Relaxed structures from a DFT study of SiClN(C(CH3)(NCH(CH3)2))(CH(CH3)2) adsorbed on Ni/Si-terminated NiSi(010) (axes b < a < c)

They can include metastable forms and reference structures, such as a clean host or a free molecule. Learned potentials proposed many of the starting structures, and made any amorphous part.

A slab (C8ClH17N2Ni60Si61), relaxed in rev-vdW-DF2 with the first 48 atoms held:
149
Lattice="15.2252 0 0 -4.7476 11.3801 0 0 0 25" pbc="T T F"
Ni 6.304 1.151 6
Ni 13.917 1.151 6
Ni 0.941 2.584 6
Ni 8.554 2.584 6
Si 3.21 2.788 6
Si 10.822 2.788 6
Si -1.292 3.429 6
Si 6.32 3.429 6
Ni 2.184 4.944 6
Ni 9.797 4.944 6
Ni 4.434 6.378 6
Ni 12.046 6.378 6
Si -0.91 6.582 6
Si 6.702 6.582 6
Si 2.2 7.222 6
Si 9.813 7.222 6
Ni -1.936 8.738 6
Ni 5.677 8.738 6
Ni 0.314 10.171 6
Ni 7.926 10.171 6
Si 2.582 10.375 6
Si 10.195 10.375 6
Si -1.92 11.015 6
Si 5.693 11.015 6
Si 4.785 0.365 7.682
Si 12.397 0.365 7.682
Si 0.283 1.005 7.682
Si 7.895 1.005 7.682
Ni 2.552 1.209 7.682
Ni 10.164 1.209 7.682
Ni 4.801 2.643 7.682
Ni 12.414 2.643 7.682
Si 0.665 4.158 7.682
Si 8.277 4.158 7.682
Si 3.775 4.798 7.682
Si 11.388 4.798 7.682
Ni -1.569 5.003 7.682
Ni 6.044 5.003 7.682
Ni 0.681 6.436 7.682
Ni 8.294 6.436 7.682
Si 4.157 7.952 7.682
Si 11.77 7.952 7.682
Si -0.345 8.592 7.682
Si 7.268 8.592 7.682
Ni 1.924 8.796 7.682
Ni 9.537 8.796 7.682
Ni -3.439 10.229 7.682
Ni 4.174 10.229 7.682
Si 10.785 2.817 9.322
Si -1.259 3.4 9.324
Ni 4.448 6.347 9.327
Si -0.935 6.603 9.325
Si 2.237 7.15 9.282
Ni 0.278 10.189 9.341
Si 2.548 10.432 9.288
Si 5.73 10.971 9.313
Ni 13.931 1.126 9.352
Ni 6.275 1.165 9.37
Ni 0.959 2.567 9.395
Ni 8.518 2.597 9.396
Si 3.23 2.745 9.396
Si 6.294 3.432 9.365
Ni 2.198 4.898 9.393
Ni 9.763 4.946 9.38
Ni 12.023 6.381 9.353
Si 6.718 6.574 9.362
Si 9.791 7.218 9.372
Ni -1.965 8.748 9.351
Ni 5.685 8.694 9.39
Ni 7.943 10.149 9.356
Si 10.209 10.354 9.369
Si -1.939 11.04 9.392
Ni 1.915 8.796 10.796
Ni 10.187 1.183 10.936
Ni 12.408 2.65 10.939
Ni -1.556 5.002 10.945
Ni 4.159 10.205 10.919
Si 12.388 0.379 11.012
Si 7.925 0.937 11.001
Si 0.651 4.203 11.046
Si 11.412 4.784 11.013
Ni 6.04 5.018 11.025
Ni 0.685 6.456 10.985
Si 4.095 7.907 11.018
Si -0.345 8.57 10.982
Si 4.82 0.362 11.089
Si 0.297 0.99 11.065
Ni 4.78 2.669 11.131
Si 8.23 4.179 11.107
Si 3.8 4.846 11.083
Ni 8.257 6.447 11.104
Si 11.782 7.95 11.07
Si 7.289 8.592 11.075
Ni 9.555 8.77 11.077
Ni -3.458 10.232 11.09
Ni 2.595 1.172 11.181
Ni 8.588 2.481 12.508
Ni 0.838 2.608 12.54
Ni 5.579 8.754 12.505
Ni 0.398 10.032 12.547
Ni 6.377 1.016 12.588
Ni 13.852 1.18 12.562
Si 10.842 2.809 12.629
Ni 9.825 4.865 12.57
Ni 2.18 5.063 12.643
Ni 12.083 6.302 12.576
Si 2.099 7.468 12.645
Ni -1.901 8.636 12.588
Ni 7.847 10.186 12.582
Si 5.705 11.027 12.636
Si 3.09 2.894 12.712
Si 6.421 3.309 12.708
Si -1.304 3.467 12.667
Ni 4.23 6.463 12.748
Si -0.882 6.595 12.683
Si 6.585 6.693 12.725
Si 9.936 7.117 12.668
Si 2.663 10.316 12.674
Si 10.088 10.477 12.685
Si -1.775 10.858 12.685
N 3.623 3.308 14.338
Si 6.064 5.039 14.284
C 3.21 4.691 14.445
H 4.896 0.875 14.588
N 4.358 5.59 14.712
H 5.062 8.358 14.757
H 1.134 4.301 14.856
H 2.364 0.948 15.201
H 5.977 2.112 15.314
C 1.945 4.918 15.274
H 1.602 5.96 15.277
C 5.033 1.566 15.442
C 3.836 2.506 15.572
H 3.17 7.069 15.595
C 5.154 7.803 15.705
C 4.167 6.643 15.787
H 6.199 7.48 15.821
C 2.584 1.711 15.966
H 1.696 2.348 16.069
Cl 7.13 4.658 16.078
H 5.123 0.941 16.343
H 2.081 4.601 16.322
H 4.069 3.235 16.369
H 4.928 8.504 16.523
H 2.75 1.189 16.92
C 4.209 6.067 17.212
H 3.671 5.118 17.317
H 5.244 5.902 17.534
H 3.744 6.79 17.898

A slab (C8ClH17N2Ni60Si61), relaxed in rev-vdW-DF2 with the first 48 atoms held:
149
Lattice="15.2252 0 0 -4.7476 11.3801 0 0 0 25" pbc="T T F"
Ni 6.304 1.151 6
Ni 13.917 1.151 6
Ni 0.941 2.584 6
Ni 8.554 2.584 6
Si 3.21 2.788 6
Si 10.822 2.788 6
Si -1.292 3.429 6
Si 6.32 3.429 6
Ni 2.184 4.944 6
Ni 9.797 4.944 6
Ni 4.434 6.378 6
Ni 12.046 6.378 6
Si -0.91 6.582 6
Si 6.702 6.582 6
Si 2.2 7.222 6
Si 9.813 7.222 6
Ni -1.936 8.738 6
Ni 5.677 8.738 6
Ni 0.314 10.171 6
Ni 7.926 10.171 6
Si 2.582 10.375 6
Si 10.195 10.375 6
Si -1.92 11.015 6
Si 5.693 11.015 6
Si 4.785 0.365 7.682
Si 12.397 0.365 7.682
Si 0.283 1.005 7.682
Si 7.895 1.005 7.682
Ni 2.552 1.209 7.682
Ni 10.164 1.209 7.682
Ni 4.801 2.643 7.682
Ni 12.414 2.643 7.682
Si 0.665 4.158 7.682
Si 8.277 4.158 7.682
Si 3.775 4.798 7.682
Si 11.388 4.798 7.682
Ni -1.569 5.003 7.682
Ni 6.044 5.003 7.682
Ni 0.681 6.436 7.682
Ni 8.294 6.436 7.682
Si 4.157 7.952 7.682
Si 11.77 7.952 7.682
Si -0.345 8.592 7.682
Si 7.268 8.592 7.682
Ni 1.924 8.796 7.682
Ni 9.537 8.796 7.682
Ni -3.439 10.229 7.682
Ni 4.174 10.229 7.682
Si 3.15 2.847 9.276
Si 6.392 3.38 9.285
Si 6.647 6.634 9.297
Si 9.849 7.164 9.291
Si 10.118 10.428 9.269
Si -1.843 10.94 9.265
Ni 6.331 1.106 9.351
Ni 13.864 1.184 9.38
Ni 8.593 2.55 9.372
Ni 0.886 2.609 9.38
Si 10.878 2.748 9.43
Si -1.351 3.463 9.412
Ni 9.821 4.898 9.367
Ni 2.149 4.966 9.353
Ni 12.062 6.338 9.374
Ni 4.387 6.408 9.392
Si -0.899 6.539 9.376
Si 2.167 7.253 9.39
Ni -1.912 8.678 9.377
Ni 5.634 8.764 9.364
Ni 0.344 10.113 9.379
Ni 7.865 10.197 9.361
Si 2.607 10.331 9.4
Si 5.644 11.042 9.398
Ni 2.583 1.185 10.806
Ni 4.812 2.643 10.833
Ni 9.527 8.796 10.849
Ni -3.451 10.238 10.81
Si 0.32 0.935 10.945
Ni 6.066 4.994 10.879
Ni 8.27 6.455 10.889
Si 4.755 0.377 10.976
Si 8.244 4.182 10.994
Si 3.814 4.738 10.963
Si 11.697 7.979 10.966
Si 7.274 8.574 10.998
Si 12.422 0.388 11.117
Si 7.873 1.042 11.111
Si 0.668 4.177 11.095
Si 11.395 4.839 11.114
Ni 0.664 6.439 11.069
Si 4.155 7.969 11.121
Si -0.359 8.574 11.135
Ni 10.171 1.179 11.154
Ni -1.544 4.989 11.174
Ni 1.922 8.749 11.179
Ni 4.125 10.249 11.157
Ni 12.403 2.692 11.261
Ni 1.096 2.422 12.446
Ni 4.505 6.235 12.518
Ni -2.136 8.857 12.52
Ni 14.046 1.018 12.569
Ni 6.122 1.257 12.576
Si 3.385 2.669 12.649
Ni 8.385 2.657 12.605
Ni 2.294 4.735 12.56
Ni 9.657 5.057 12.555
Ni 11.88 6.486 12.589
Ni 5.737 8.612 12.605
Ni 8.053 10.059 12.551
Ni 0.146 10.236 12.592
Si -1.985 11.156 12.632
Si 10.595 2.953 12.667
Si 6.26 3.553 12.674
Si 6.783 6.557 12.652
Si -1.097 6.755 12.728
Si 2.332 7.017 12.736
Si 9.749 7.37 12.661
Si 10.355 10.324 12.65
Si 2.371 10.547 12.667
Si 5.875 10.852 12.682
Si -1.037 3.294 12.779
H 12.224 4.71 14.294
Si 0.625 6.772 14.346
N -1.008 4.176 14.367
H 12.417 2.307 15.121
C 0.169 4.083 15.104
C 12.934 4.434 15.104
H 3.636 5.827 15.105
H -0.092 1.971 15.274
N 0.889 5.18 15.334
H 1.603 2.479 15.471
H -1.956 6.546 15.577
C 0.558 2.749 15.687
C 12.418 3.173 15.801
Cl 0.35 8.213 15.876
H 11.386 3.333 16.147
C -2.227 5.606 16.076
C 3.169 6.035 16.08
H 2.888 7.096 16.121
H 2.391 4.076 16.297
C 1.997 5.1 16.355
H 12 5.747 16.518
H 13.035 2.924 16.68
H 0.435 2.764 16.785
H -1.519 5.425 16.899
H 3.927 5.86 16.858
C 1.41 5.333 17.752
H 1.044 6.364 17.849
H 0.579 4.648 17.97
H 2.194 5.168 18.504

A slab (C8ClH17N2Ni60Si61), relaxed in rev-vdW-DF2 with the first 48 atoms held:
149
Lattice="15.2252 0 0 -4.7476 11.3801 0 0 0 25" pbc="T T F"
Ni 6.304 1.151 6
Ni 13.917 1.151 6
Ni 0.941 2.584 6
Ni 8.554 2.584 6
Si 3.21 2.788 6
Si 10.822 2.788 6
Si -1.292 3.429 6
Si 6.32 3.429 6
Ni 2.184 4.944 6
Ni 9.797 4.944 6
Ni 4.434 6.378 6
Ni 12.046 6.378 6
Si -0.91 6.582 6
Si 6.702 6.582 6
Si 2.2 7.222 6
Si 9.813 7.222 6
Ni -1.936 8.738 6
Ni 5.677 8.738 6
Ni 0.314 10.171 6
Ni 7.926 10.171 6
Si 2.582 10.375 6
Si 10.195 10.375 6
Si -1.92 11.015 6
Si 5.693 11.015 6
Si 4.785 0.365 7.682
Si 12.397 0.365 7.682
Si 0.283 1.005 7.682
Si 7.895 1.005 7.682
Ni 2.552 1.209 7.682
Ni 10.164 1.209 7.682
Ni 4.801 2.643 7.682
Ni 12.414 2.643 7.682
Si 0.665 4.158 7.682
Si 8.277 4.158 7.682
Si 3.775 4.798 7.682
Si 11.388 4.798 7.682
Ni -1.569 5.003 7.682
Ni 6.044 5.003 7.682
Ni 0.681 6.436 7.682
Ni 8.294 6.436 7.682
Si 4.157 7.952 7.682
Si 11.77 7.952 7.682
Si -0.345 8.592 7.682
Si 7.268 8.592 7.682
Ni 1.924 8.796 7.682
Ni 9.537 8.796 7.682
Ni -3.439 10.229 7.682
Ni 4.174 10.229 7.682
Ni 6.315 1.115 9.336
Si 3.16 2.819 9.294
Si 6.369 3.392 9.291
Si 6.647 6.632 9.284
Si 9.856 7.204 9.328
Si 10.157 10.401 9.319
Si -1.899 10.95 9.314
Ni 13.885 1.173 9.359
Ni 0.908 2.59 9.373
Ni 8.572 2.556 9.36
Si 10.837 2.774 9.372
Si -1.311 3.454 9.379
Ni 9.82 4.914 9.39
Ni 2.163 4.96 9.355
Ni 4.399 6.392 9.353
Ni 12.055 6.352 9.383
Si -0.895 6.545 9.397
Si 2.163 7.232 9.382
Ni -1.926 8.685 9.406
Ni 5.644 8.76 9.365
Ni 0.329 10.128 9.356
Ni 7.894 10.198 9.371
Si 2.588 10.343 9.369
Si 5.675 11.039 9.391
Ni 2.574 1.174 10.89
Ni 4.804 2.64 10.853
Ni 6.06 5.007 10.895
Ni 8.266 6.453 10.87
Si 4.763 0.375 10.975
Si 0.277 0.984 11.005
Si 0.692 4.181 11.046
Si 8.211 4.173 10.976
Si 3.817 4.761 10.982
Si 11.702 7.964 11.036
Si 7.286 8.587 11.011
Ni 9.536 8.816 10.972
Ni -3.475 10.242 10.982
Si 12.436 0.424 11.1
Si 7.887 1.026 11.069
Ni 10.166 1.213 11.108
Ni 12.396 2.705 11.061
Si 11.391 4.775 11.139
Ni -1.544 4.975 11.137
Ni 0.656 6.439 11.147
Si 4.195 7.942 11.085
Si -0.31 8.57 11.1
Ni 1.953 8.751 11.125
Ni 4.13 10.231 11.082
Ni 6.184 1.226 12.543
Ni 1.093 2.488 12.456
Ni 9.629 4.965 12.521
Ni -2 8.73 12.51
Ni 8.354 2.644 12.586
Si 3.354 2.755 12.642
Ni 2.272 4.804 12.568
Ni 4.555 6.248 12.566
Ni 11.809 6.42 12.617
Si 2.404 7.039 12.628
Ni 5.726 8.652 12.592
Ni 7.949 10.131 12.573
Ni 0.228 10.212 12.564
Si 5.783 10.906 12.624
Si -1.908 11.042 12.615
Ni 13.928 1.276 12.689
Si 6.211 3.532 12.678
Si 6.827 6.616 12.679
Si 9.66 7.255 12.679
Si 2.451 10.527 12.662
Si 10.177 10.542 12.662
Si 10.601 2.844 12.767
Si -0.895 3.507 12.843
Si -1.156 6.576 12.767
Si 12.42 2.267 14.161
N -1.217 5.896 14.395
C -1.131 4.418 14.592
H -1.614 8.749 14.833
H 0.673 7.939 14.887
N 12.841 3.747 15.018
H 1.013 4.378 15.003
H 10.812 5.509 15.244
H -2.999 7.731 15.306
C 0.074 4.034 15.468
Cl 11.98 0.783 15.628
H 0.128 2.938 15.56
C -1.031 6.783 15.582
C -1.966 7.997 15.564
C 0.413 7.279 15.733
H 1.143 6.462 15.768
H 11.281 3.201 16.215
C 12.036 4.005 16.245
C 11.228 5.304 16.243
H 0.014 4.455 16.481
H -1.286 6.175 16.463
H 11.817 6.169 16.566
H -1.96 8.487 16.55
H 0.513 7.874 16.654
H 10.386 5.204 16.946
H 13.352 2.861 17.561
C 12.792 3.806 17.563
H -1.735 4.63 17.773
H 12.069 3.775 18.392
